Calculations on ScAsO4 (I-4) with CHGNet 0.3.0 (machine-learned potential) yield a lowest zone-center optical phonon frequency (negative if imaginary) of 41.84 cm⁻¹.

With GGA-PBE, we obtain for NiAs-type CrSb (P63/mmc) (at 5 GPa) a magnetization M of 1.19 μB per atom.

Calculations on trigonal Cd7ZnS8 (P3m1) (+1.6% biaxial strain in the (11-20) plane) with GGA-PBEsol yield a cell length a of 4.102 Å, a cell length c of 27.11 Å, a ρ of 4.741 g/cm³, an avg. NN distance r_NN of 2.490 Å, a min. S–1NN distance of 2.338 Å and a longest center-to-vertex distance in the S coordination polyhedron of 2.541 Å.

Calculations on tetragonal MnFePtNi9 (P4mm) with MACE-MPA-0 (machine-learned potential) (remark: without LO-TO splitting) yield a maximum zone-center phonon frequency (no LO-TO splitting) of 258 cm⁻¹.

With GGA-PBEsol, we obtain for monoclinic MgCd3S2Se2 (Cm) (-1% biaxial strain in the (001) plane) a cell length a of 13.76 Å, a cell length b of 4.145 Å, a cell length c of 7.304 Å, a ρ of 4.714 g/cm³, an avg. NN distance r_NN of 2.523 Å and a min. S–1NN distance of 2.478 Å.

Calculations on monoclinic SnSSe (Cc) with r²SCAN yield a volume per atom of 30.7 Å^3/atom.

Calculations on trigonal Ge2Sb2S5 (P-3m1) with GGA-PBE yield a conduction-band effective mass of 0.22 m₀.

Calculations on orthorhombic GeZrO3 (Amm2) with HSE06@PBE yield a calculated band-gap energy of 3.49 eV.